Relaxed structures from a DFT study of F on N's site at the threading mixed (a+c) dislocation in GaN (P63mc)

They can include metastable forms and reference structures, such as a clean host or a free molecule. Learned potentials proposed many of the starting structures, and made any amorphous part.

The defect in the dipole's cell (FGa336N335), relaxed in r2SCAN:
672
Lattice="19.2073 -19.3712 2.4399 18.9034 19.3712 -3.2153 0 0 10.3674" pbc="T T T"
N 16.955 11.999 -1.867
N 21.713 9.217 -1.762
N 20.171 11.996 -1.751
N 23.342 12.006 -1.786
N 15.483 14.849 -1.812
N 18.731 14.775 -1.657
Ga 13.667 10.169 -1.559
N 21.925 14.768 -1.633
Ga 28.054 7.447 -1.5
Ga 26.47 10.169 -1.363
N 20.631 17.541 -1.433
N 17.456 17.578 -1.444
Ga 16.872 10.126 -1.274
Ga 15.328 12.956 -1.321
Ga 24.929 7.419 -1.184
Ga 20.087 10.148 -1.176
Ga 23.322 10.174 -1.204
Ga 24.953 12.928 -1.181
Ga 26.63 4.71 -1.116
Ga 18.531 7.341 -1.129
Ga 21.758 7.36 -1.103
Ga 18.557 12.913 -1.127
Ga 21.773 12.923 -1.085
Ga 17.147 15.708 -1.003
Ga 20.336 4.591 -0.896
Ga 23.52 4.626 -0.921
Ga 20.356 15.684 -0.938
Ga 28.594 2.084 -0.79
Ga 25.466 1.899 -0.685
Ga 19.081 18.459 -0.715
Ga 35.335 0.98 -0.631
Ga 32.203 1.267 -0.618
Ga 19.143 1.806 -0.611
Ga 22.307 1.849 -0.619
Ga 30.317 -0.513 -0.491
N 32.565 4.786 -0.373
Ga 21.062 -0.939 -0.287
Ga 24.224 -0.9 -0.316
Ga 27.365 -0.817 -0.335
N 7.07 4.642 -0.289
Ga 12.853 0.542 -0.13
Ga 34.169 3.788 -0.117
N 10.337 4.578 -0.127
N 8.854 7.398 -0.073
Ga 26.213 -3.639 0.021
Ga 9.882 0.845 0.022
Ga 3.566 0.927 0.047
Ga 6.731 0.918 0.033
N 31.308 -4.391 0.114
N 10.517 10.211 0.09
Ga 29.485 -3.556 0.231
N 12.111 7.33 0.208
Ga 16.793 -3.804 0.32
Ga 5.44 3.7 0.257
Ga 8.647 3.668 0.321
N 29.558 4.797 0.274
N 13.692 4.418 0.379
Ga 7.206 6.471 0.446
N 27.985 7.471 0.44
N 13.719 10.182 0.414
Ga 11.914 3.582 0.539
Ga 10.421 6.415 0.627
N 15.328 7.283 0.587
N 26.414 10.187 0.582
N 15.375 12.973 0.648
Ga 31.269 -6.285 0.72
N 12.206 -4.77 0.729
Ga 31.195 4.062 0.715
N 16.915 10.127 0.692
Ga 15.399 -6.587 0.837
N 26.599 4.691 0.826
N 18.566 7.333 0.835
N 24.898 7.422 0.762
N 20.104 10.148 0.811
N 23.3 10.181 0.773
N 18.572 12.923 0.835
N 24.902 12.95 0.769
N 10.645 -7.436 0.887
N 17.14 4.5 0.94
Ga 29.617 6.599 0.889
N 21.765 7.376 0.889
Ga 12.072 9.208 0.856
N 21.753 12.933 0.872
N 33.485 -1.649 0.998
N 23.53 4.622 1.03
Ga 13.66 6.287 1.004
N 17.136 15.734 0.958
N 20.328 15.709 1.018
Ga 13.847 -9.269 1.075
N 20.373 4.582 1.064
Ga 28.034 9.273 1.063
Ga 13.687 12.059 1.066
N 7.553 -7.386 1.24
Ga 13.849 -4.049 1.187
Ga 33.12 -3.532 1.242
N 28.646 2.008 1.16
Ga 15.26 9.171 1.181
Ga 21.716 9.238 1.195
N 19.044 18.499 1.238
Ga 12.282 -6.579 1.337
N 9.226 -4.665 1.267
N 35.356 1.035 1.328
N 32.232 1.35 1.32
N 19.177 1.772 1.348
N 22.339 1.829 1.338
N 25.499 1.87 1.272
Ga 26.519 6.528 1.324
Ga 24.902 9.249 1.339
Ga 16.921 11.989 1.348
N 30.296 -0.528 1.435
N 16.021 1.622 1.364
Ga 28.205 3.834 1.413
Ga 16.936 6.39 1.409
Ga 18.485 9.195 1.396
Ga 23.347 12.019 1.434
Ga 15.448 14.807 1.4
Ga 10.702 -9.237 1.503
N 6.161 -4.603 1.497
Ga 20.173 6.441 1.549
Ga 23.388 6.47 1.522
Ga 20.151 12.002 1.462
N 11.198 -1.986 1.56
N 24.247 -0.93 1.638
N 27.376 -0.855 1.614
Ga 15.612 3.495 1.602
Ga 18.699 14.762 1.559
Ga 21.903 14.766 1.595
N 8.055 -1.848 1.679
N 14.76 -1.379 1.705
N 17.908 -1.07 1.729
N 21.086 -0.973 1.669
Ga 35.14 -0.849 1.74
Ga 25.15 3.723 1.689
Ga 9.174 -6.499 1.782
Ga 10.836 -3.822 1.849
N 4.894 -1.829 1.757
N 12.835 0.566 1.801
Ga 18.808 3.64 1.751
Ga 22.002 3.686 1.78
N 34.143 3.871 1.817
Ga 17.428 17.544 1.78
Ga 20.601 17.525 1.794
N 23.032 -3.717 1.946
Ga 32.116 -0.579 1.881
N 19.875 -3.758 2.024
N 26.237 -3.676 1.982
N 3.591 0.946 2.002
N 6.753 0.941 1.987
N 9.893 0.881 1.973
Ga 27.161 1.027 1.99
Ga 30.355 1.46 2.024
N 23.064 -14.723 2.118
Ga 7.773 -3.701 2.132
Ga 17.674 0.815 2.114
Ga 20.809 0.899 2.087
Ga 23.976 0.94 2.054
Ga 33.847 2.017 2.126
N 19.897 -14.718 2.189
N 24.823 -11.968 2.246
N 21.622 -6.492 2.189
N 24.814 -6.461 2.168
N 29.501 -3.557 2.174
N 5.463 3.721 2.214
N 21.627 -11.979 2.267
N 23.266 -9.226 2.258
N 26.482 -9.197 2.314
N 28.054 -6.398 2.316
N 16.771 -3.89 2.257
Ga 4.632 -3.68 2.254
Ga 14.657 0.571 2.254
N 8.675 3.699 2.283
N 16.781 -14.652 2.384
N 18.472 -11.967 2.432
N 20.091 -9.248 2.359
N 18.473 -6.543 2.375
Ga 19.558 -1.894 2.445
Ga 22.721 -1.848 2.388
Ga 25.886 -1.797 2.379
Ga 29.051 -1.67 2.351
Ga 12.875 -1.393 2.403
Ga 9.706 -0.999 2.38
Ga 6.521 -0.924 2.447
N 7.227 6.489 2.406
Ga 19.605 -18.444 2.522
Ga 16.392 -2.042 2.537
Ga 3.345 -0.916 2.486
N 11.944 3.594 2.495
N 31.07 3.763 2.534
N 16.935 -9.257 2.621
N 10.458 6.432 2.594
Ga 21.473 -15.68 2.721
N 31.341 -6.292 2.697
Ga 21.493 -4.628 2.692
Ga 24.669 -4.588 2.666
Ga 11.562 1.702 2.703
Ga 8.384 1.821 2.716
Ga 2.042 1.852 2.729
Ga 5.211 1.855 2.705
Ga 18.335 -15.672 2.836
Ga 23.221 -12.905 2.848
N 15.333 -11.934 2.755
Ga 23.238 -7.373 2.842
N 15.339 -6.564 2.775
Ga 27.926 -4.496 2.788
N 29.548 6.538 2.828
N 12.111 9.202 2.829
Ga 20.061 -12.917 2.94
Ga 21.696 -10.153 2.937
Ga 24.873 -10.125 2.907
Ga 26.442 -7.327 2.895
Ga 18.389 -4.688 2.861
Ga 7.094 4.617 2.933
Ga 32.675 4.686 2.874
Ga 28.081 -10.111 3.028
N 13.786 -9.239 3.014
Ga 20.089 -7.412 2.952
N 13.728 -3.786 3.008
N 13.732 6.302 2.981
N 27.979 9.238 3.005
N 13.717 12.07 3.04
Ga 18.552 -10.162 3.119
Ga 29.675 -7.27 3.132
Ga 10.352 4.534 3.087
Ga 8.846 7.382 3.144
Ga 16.939 -12.883 3.179
N 12.203 -11.893 3.205
Ga 16.969 -7.442 3.238
N 33.122 -3.525 3.2
N 15.299 9.17 3.154
N 12.215 -6.528 3.277
Ga 15.319 -4.725 3.332
N 28.103 3.744 3.35
N 26.451 6.49 3.269
N 24.857 9.226 3.292
Ga 10.482 10.198 3.302
N 16.955 11.999 3.318
N 10.639 -9.205 3.444
Ga 31.363 -4.423 3.353
N 16.98 6.377 3.377
Ga 12.073 7.301 3.419
N 18.52 9.19 3.365
F 21.742 9.254 3.404
N 20.174 11.995 3.427
N 23.34 12.014 3.391
N 15.484 14.849 3.372
Ga 15.415 -10.143 3.45
N 15.545 3.51 3.539
Ga 29.71 4.74 3.519
N 20.173 6.425 3.513
N 23.358 6.441 3.479
N 18.732 14.784 3.522
Ga 13.833 -12.804 3.6
N 25.087 3.671 3.636
Ga 13.748 4.417 3.624
Ga 13.661 10.169 3.625
N 21.924 14.767 3.55
Ga 13.843 -7.444 3.674
N 9.108 -6.462 3.725
N 35.108 -0.807 3.692
N 18.765 3.605 3.71
N 21.956 3.652 3.737
Ga 28.057 7.442 3.685
N 17.455 17.58 3.739
N 10.738 -3.741 3.784
N 32.086 -0.562 3.817
Ga 15.281 7.284 3.799
Ga 26.495 10.166 3.816
N 20.631 17.542 3.751
Ga 12.272 -10.107 3.873
N 27.092 0.971 3.95
Ga 16.843 10.125 3.907
Ga 15.324 12.958 3.864
Ga 12.355 -4.726 3.975
N 20.758 0.851 4.041
N 23.913 0.89 4.009
N 30.29 1.357 3.963
Ga 24.935 7.414 4.007
Ga 24.969 12.952 4.004
Ga 10.716 -7.413 4.131
N 7.705 -3.658 4.078
N 17.623 0.773 4.063
N 33.841 2.099 4.075
Ga 26.634 4.709 4.068
Ga 18.526 7.339 4.064
Ga 19.903 10.252 4.115
Ga 23.502 10.274 4.083
Ga 18.542 12.939 4.057
Ga 21.773 12.931 4.111
N 4.582 -3.649 4.205
Ga 33.466 -1.726 4.219
N 14.621 0.542 4.187
Ga 17.076 4.543 4.154
Ga 21.767 7.138 4.205
Ga 17.144 15.713 4.182
Ga 20.358 15.687 4.247
N 22.669 -1.898 4.342
N 25.836 -1.851 4.334
N 28.977 -1.756 4.306
N 12.823 -1.327 4.339
N 9.645 -0.952 4.339
Ga 20.32 4.557 4.29
Ga 23.536 4.6 4.267
N 19.508 -1.948 4.399
N 3.297 -0.879 4.439
N 6.462 -0.883 4.402
Ga 28.595 2.084 4.394
N 19.629 -18.416 4.477
Ga 7.588 -7.378 4.48
Ga 9.26 -4.685 4.511
N 16.388 -2.122 4.487
Ga 25.47 1.894 4.5
Ga 19.081 18.46 4.469
N 21.443 -4.668 4.643
N 24.64 -4.622 4.625
Ga 35.335 0.98 4.552
Ga 32.203 1.267 4.565
Ga 15.99 1.709 4.586
Ga 19.139 1.797 4.575
Ga 22.306 1.843 4.566
N 21.49 -15.658 4.673
Ga 6.159 -4.607 4.728
Ga 30.317 -0.514 4.693
N 11.498 1.779 4.661
N 1.995 1.891 4.682
N 5.166 1.892 4.66
N 8.342 1.865 4.672
N 18.341 -15.638 4.785
N 23.229 -12.89 4.802
N 23.216 -7.389 4.797
N 18.312 -4.746 4.806
N 27.914 -4.548 4.757
Ga 11.149 -2.068 4.794
Ga 27.366 -0.818 4.849
N 32.565 4.786 4.811
N 20.053 -12.9 4.889
N 21.68 -10.151 4.887
N 24.877 -10.122 4.864
N 20.043 -7.432 4.899
N 26.444 -7.343 4.858
Ga 8.028 -1.875 4.906
Ga 14.734 -1.289 4.943
Ga 21.061 -0.941 4.897
Ga 24.224 -0.902 4.868
N 7.07 4.642 4.895
N 28.103 -10.112 4.994
Ga 4.867 -1.842 4.985
Ga 17.884 -1.009 4.952
N 16.909 -12.859 5.12
N 18.516 -10.161 5.064
N 29.711 -7.287 5.105
Ga 12.852 0.542 5.054
Ga 34.169 3.788 5.067
N 10.337 4.578 5.056
N 8.854 7.398 5.111
Ga 18.091 -17.501 5.24
N 16.899 -7.472 5.18
Ga 23.011 -3.686 5.174
Ga 26.213 -3.639 5.205
Ga 9.882 0.845 5.206
Ga 3.566 0.927 5.23
Ga 6.731 0.918 5.217
Ga 23.102 -14.749 5.348
N 15.199 -4.816 5.27
N 31.308 -4.39 5.297
Ga 19.862 -3.719 5.257
N 10.518 10.21 5.274
Ga 19.951 -14.753 5.424
N 15.357 -10.159 5.391
Ga 21.623 -6.466 5.422
Ga 24.8 -6.434 5.395
Ga 29.485 -3.556 5.415
Ga 5.439 3.7 5.441
N 12.111 7.33 5.392
N 13.764 -12.841 5.539
Ga 21.659 -11.99 5.501
Ga 24.836 -11.976 5.472
Ga 23.274 -9.216 5.488
Ga 26.471 -9.191 5.536
Ga 28.02 -6.378 5.535
Ga 16.792 -3.805 5.504
Ga 8.646 3.668 5.504
N 29.558 4.797 5.457
Ga 16.858 -14.705 5.626
Ga 20.119 -9.24 5.596
N 13.764 -7.481 5.613
Ga 18.495 -6.514 5.616
N 13.69 4.418 5.561
Ga 7.206 6.471 5.629
N 27.985 7.47 5.624
N 13.72 10.181 5.597
Ga 18.526 -11.986 5.671
Ga 11.914 3.582 5.723
N 12.205 -10.138 5.812
Ga 10.421 6.415 5.811
N 15.328 7.281 5.771
N 26.406 10.182 5.759
N 15.376 12.971 5.831
Ga 16.986 -9.267 5.863
Ga 31.268 -6.285 5.904
N 12.205 -4.77 5.913
Ga 31.195 4.061 5.9
N 24.898 7.414 5.945
N 16.918 10.123 5.87
N 24.899 12.946 5.949
Ga 15.403 -11.972 5.997
Ga 15.398 -6.587 6.02
N 26.598 4.688 6.009
N 18.565 7.326 6.019
Ga 12.072 9.207 6.041
N 20.114 10.135 6.005
N 23.282 10.164 5.966
N 18.574 12.921 6.014
N 10.645 -7.437 6.07
N 17.14 4.496 6.124
Ga 29.617 6.599 6.074
N 21.766 7.363 6.089
N 21.754 12.933 6.056
N 17.137 15.733 6.143
N 33.485 -1.649 6.182
N 20.369 4.574 6.245
N 23.532 4.615 6.213
Ga 13.658 6.285 6.189
N 20.328 15.709 6.203
Ga 13.848 -9.269 6.259
N 28.646 2.006 6.344
Ga 28.031 9.272 6.252
Ga 13.687 12.058 6.251
Ga 12.279 -11.935 6.449
N 7.552 -7.387 6.425
Ga 13.849 -4.049 6.371
Ga 33.118 -3.532 6.426
Ga 15.26 9.169 6.37
N 19.044 18.499 6.422
Ga 12.283 -6.58 6.521
N 9.226 -4.666 6.451
N 35.356 1.037 6.511
N 32.232 1.35 6.504
N 16.021 1.619 6.548
N 19.176 1.768 6.533
N 22.339 1.826 6.521
N 25.5 1.868 6.457
Ga 26.521 6.524 6.511
Ga 24.905 9.236 6.549
Ga 16.922 11.987 6.536
N 30.296 -0.529 6.619
Ga 28.206 3.833 6.597
Ga 16.932 6.385 6.596
Ga 18.476 9.183 6.607
Ga 21.712 9.222 6.643
Ga 23.344 12.021 6.641
Ga 15.448 14.805 6.584
Ga 10.707 -9.238 6.687
N 6.162 -4.593 6.677
N 11.197 -1.986 6.744
Ga 23.402 6.457 6.737
Ga 20.153 12.008 6.669
Ga 18.699 14.761 6.749
N 24.247 -0.931 6.822
N 27.376 -0.856 6.798
Ga 15.614 3.492 6.789
Ga 20.16 6.426 6.761
Ga 21.904 14.768 6.782
N 4.894 -1.827 6.94
N 8.056 -1.846 6.862
N 14.759 -1.381 6.888
N 17.907 -1.073 6.913
N 21.086 -0.975 6.853
Ga 35.139 -0.847 6.925
Ga 18.806 3.634 6.943
Ga 25.152 3.718 6.881
Ga 9.178 -6.499 6.966
Ga 10.837 -3.822 7.033
N 12.835 0.566 6.985
Ga 22.002 3.681 6.969
N 34.142 3.872 7.001
Ga 17.428 17.544 6.965
Ga 20.601 17.525 6.979
N 23.032 -3.718 7.13
Ga 32.116 -0.579 7.065
N 18.044 -17.451 7.194
N 19.875 -3.759 7.207
N 26.237 -3.677 7.165
N 3.591 0.947 7.185
N 6.753 0.941 7.171
N 9.893 0.881 7.157
Ga 23.976 0.938 7.239
Ga 27.162 1.025 7.176
Ga 30.354 1.46 7.208
N 23.064 -14.723 7.302
Ga 7.777 -3.696 7.318
Ga 17.673 0.812 7.3
Ga 20.81 0.896 7.273
Ga 33.847 2.018 7.31
N 19.897 -14.718 7.373
N 24.823 -11.968 7.43
N 23.266 -9.226 7.442
N 21.622 -6.492 7.373
N 24.814 -6.462 7.352
N 16.77 -3.891 7.441
Ga 4.632 -3.676 7.439
N 29.501 -3.557 7.358
Ga 14.657 0.569 7.438
N 5.463 3.721 7.398
N 21.627 -11.979 7.451
N 20.091 -9.248 7.543
N 26.483 -9.197 7.498
N 28.054 -6.399 7.5
Ga 29.051 -1.67 7.536
N 8.675 3.699 7.466
N 16.781 -14.651 7.568
N 18.472 -11.967 7.616
N 18.472 -6.543 7.558
Ga 19.558 -1.895 7.629
Ga 22.721 -1.849 7.572
Ga 25.886 -1.798 7.564
Ga 12.874 -1.394 7.587
Ga 9.707 -0.998 7.564
Ga 6.521 -0.923 7.631
N 7.227 6.489 7.589
Ga 19.605 -18.444 7.705
Ga 16.391 -2.044 7.721
Ga 3.345 -0.914 7.67
N 11.944 3.594 7.679
N 31.069 3.764 7.718
N 16.935 -9.258 7.805
Ga 24.669 -4.588 7.85
N 10.458 6.432 7.778
Ga 21.473 -15.68 7.904
N 15.332 -11.934 7.939
N 31.341 -6.293 7.881
Ga 21.493 -4.629 7.875
Ga 11.562 1.703 7.887
Ga 8.384 1.822 7.9
Ga 2.042 1.853 7.913
Ga 5.211 1.856 7.889
Ga 18.335 -15.672 8.02
Ga 23.221 -12.905 8.032
Ga 23.238 -7.373 8.026
N 15.338 -6.565 7.958
Ga 18.389 -4.689 8.045
Ga 27.926 -4.497 7.972
N 29.547 6.54 8.012
N 12.113 9.202 8.013
Ga 20.061 -12.917 8.124
Ga 21.696 -10.154 8.12
Ga 24.873 -10.125 8.09
Ga 20.089 -7.413 8.136
Ga 26.442 -7.327 8.079
Ga 7.094 4.617 8.117
Ga 32.674 4.687 8.058
Ga 28.081 -10.111 8.212
N 13.785 -9.24 8.198
N 13.728 -3.787 8.192
N 13.732 6.303 8.165
N 27.973 9.244 8.191
N 13.717 12.07 8.224
Ga 18.552 -10.163 8.303
Ga 29.676 -7.27 8.316
Ga 10.352 4.534 8.271
Ga 8.847 7.382 8.328
N 15.306 9.174 8.341
Ga 16.938 -12.883 8.363
N 12.203 -11.893 8.389
Ga 16.969 -7.442 8.422
N 33.122 -3.525 8.384
N 12.213 -6.529 8.46
Ga 15.319 -4.726 8.516
Ga 31.364 -4.424 8.537
N 28.101 3.744 8.534
N 26.453 6.489 8.453
N 24.863 9.232 8.484
Ga 10.484 10.198 8.486
Ga 15.414 -10.143 8.634
N 10.636 -9.206 8.628
N 16.978 6.375 8.561
Ga 12.074 7.302 8.602
N 18.517 9.193 8.558
N 15.548 3.509 8.725
Ga 29.707 4.742 8.703
N 20.177 6.42 8.709
N 23.351 6.443 8.677
Ga 13.832 -12.804 8.784
N 25.079 3.676 8.825
Ga 13.752 4.418 8.809
Ga 13.842 -7.445 8.858
N 9.105 -6.465 8.908
N 35.109 -0.807 8.876
N 18.775 3.611 8.9
N 21.955 3.65 8.921
N 10.737 -3.742 8.967
N 32.086 -0.562 9
Ga 15.284 7.287 8.981
Ga 12.27 -10.108 9.058
N 27.09 0.972 9.134
N 30.29 1.357 9.147
Ga 12.354 -4.726 9.159
N 17.626 0.776 9.248
N 20.759 0.851 9.226
N 23.912 0.89 9.193
Ga 10.715 -7.414 9.316
N 7.703 -3.66 9.262
N 33.841 2.099 9.259
Ga 17.082 4.543 9.337
N 4.583 -3.65 9.389
Ga 33.466 -1.726 9.402
N 14.622 0.542 9.371
N 22.67 -1.898 9.526
N 25.836 -1.851 9.518
N 28.977 -1.756 9.49
N 12.823 -1.327 9.523
N 9.645 -0.953 9.523
N 19.508 -1.948 9.583
N 3.298 -0.879 9.623
N 6.463 -0.883 9.586
N 19.629 -18.415 9.661
Ga 7.586 -7.382 9.666
Ga 9.26 -4.687 9.695
N 16.39 -2.121 9.671
N 21.443 -4.668 9.827
N 24.64 -4.622 9.809
Ga 15.991 1.709 9.769
N 11.499 1.779 9.845
N 5.166 1.892 9.844
N 21.49 -15.658 9.857
Ga 6.158 -4.609 9.918
N 27.914 -4.548 9.941
N 1.995 1.891 9.866
N 8.342 1.865 9.856
N 18.341 -15.638 9.969
N 23.229 -12.89 9.986
N 24.877 -10.122 10.048
N 23.217 -7.389 9.981
N 26.444 -7.343 10.042
N 18.313 -4.746 9.989
Ga 11.149 -2.068 9.978
N 20.053 -12.9 10.073
N 21.68 -10.151 10.071
N 20.043 -7.432 10.083
Ga 8.028 -1.876 10.091
Ga 14.735 -1.289 10.127
Ga 17.886 -1.007 10.135
N 18.516 -10.161 10.247
N 28.104 -10.112 10.177
Ga 4.868 -1.842 10.17
N 16.909 -12.859 10.304
N 29.712 -7.287 10.289
Ga 18.091 -17.501 10.424
N 16.899 -7.472 10.364
Ga 19.863 -3.718 10.441
Ga 23.011 -3.686 10.358
Ga 23.102 -14.748 10.531
N 15.2 -4.815 10.454
Ga 19.951 -14.753 10.607
N 15.357 -10.159 10.575
Ga 21.623 -6.466 10.606
Ga 24.8 -6.434 10.579
N 13.764 -12.84 10.723
Ga 21.659 -11.99 10.684
Ga 24.836 -11.976 10.656
Ga 23.274 -9.216 10.672
Ga 26.472 -9.191 10.72
Ga 28.02 -6.378 10.719
Ga 16.857 -14.705 10.809
Ga 20.119 -9.24 10.78
N 13.764 -7.48 10.797
Ga 18.496 -6.513 10.799
Ga 18.526 -11.985 10.855
N 12.203 -10.136 10.997
Ga 16.985 -9.267 11.047
Ga 15.403 -11.971 11.18
Ga 12.278 -11.933 11.632
N 18.044 -17.451 12.378
